PBEsol run on aluminium [Fm-3m], randomly located boron interstitial defects (B_i), 12.0 for every 100 atomic sites of the perfect crystal finished: minimum B–B nearest-neighbor distance = 3.08 Å, closest B···Al contact = 2.04 Å, minimum Al–Al nearest-neighbor distance = 2.61 Å
ωB97M-V//ωB97X-D3(BJ) run on SnF2⁺ formation from gaseous SnF2I⁺ by neutral loss of I (remark: not checked against measurements) finished: ΔE_diss(0 K) = 2.53 eV
rev-vdW-DF2 on r2SCAN+rVV10 geometries run on organosilicate glass (SiCOH) with two methyl groups to three Si (modelled as Si27C18O45H54), one He atom, at one cell's bottleneck, centred 1.77 Å from the nearest atom of the undisturbed glass, closest contact He to H 2.18 Å (remark: not checked against measurements; the glass is a bond-switching model) finished: energy barrier for permeation from the gas phase to the highest saddle point on the most favourable path through the glass = 0.11 eV, activation energy for diffusion, from the most stable site to the top of the easiest path through the glass = 0.16 eV
transition-state theory on optB88-vdW//r2SCAN+rVV10 run on a-Si3N4 with 4.3 NH2/nm² and 4.3 NH/nm², reaction [C4H10N]H* + Ru(EtCp)2 → [C4H10N]Ru(EtCp)* + EtCpH (Ru(EtCp)2 = bis(ethylcyclopentadienyl)ruthenium) at a full inhibitor layer of butylamine (bound by BuNH2 → C4H11N*; 1.7 per nm²), less one molecule per cell,, 1.16 nm² periodic slab, gas held at 10 Pa (remark: not checked against measurements; from a constrained structure, not a true saddle; its edge-sharing tetrahedra may be unusually reactive; one patch of a glass that a learned potential made; the final products' energy is unknown; the slab has a lower form; with estimated vibrations) finished: log10 of the net rate per site in s⁻¹ at 150 °C, ignoring competing reactions = -43.8, log10 of the net rate per site in s⁻¹ at 250 °C, ignoring competing reactions = -35.3, log10 of the net rate per site in s⁻¹ at 350 °C, ignoring competing reactions = -29.9
harmonic transition-state theory on rev-vdW-DF2 run on Al(CH3)3* + RuCl2(CO)3* → Al(CH3)3Cl* + RuCl(CO)3* on RuAl(100) (Al termination) (remark: this method missed its lab check on barriers; an adsorbate has partly split; no saddle, as the path falls straight to the products) finished: lg(k_rev/s⁻¹) at 300 °C, site-normalised, unit coverages = 7.8
PBE0-D3(BJ)//ωB97X-D3(BJ) run on gaseous GaH(AsH3), name: (arsine)hydridogallium (remark: not checked against measurements) finished: ionization energy without geometry relaxation = 7.71 eV, adiabatic ionization energy = 7.31 eV, VEA = 0.20 eV, electron affinity (adiabatic) = 0.34 eV, anion vertical detachment energy = 0.41 eV
RPBE//rev-vdW-DF2 run on the reaction CH2CHCHCO* → CH2CHCH* + CO* on Ir(211) (remark: not checked against measurements) finished: ΔE_rxn (species adsorbed separately) = -1.14 eV
scalar-relativistic MP2 run on an isolated pair of neutral H and B atoms, lowest electronic state found, head-on collision, by centre-of-mass energy (remark: not checked against measurements) finished: closest-approach distance at 1 eV = 0.787 Å, closest-approach distance at 3 eV = 0.732 Å, closest-approach distance at 10 eV = 0.614 Å, closest-approach distance at 30 eV = 0.4569 Å, closest-approach distance at 100 eV = 0.2673 Å, closest-approach distance at 300 eV = 0.1335 Å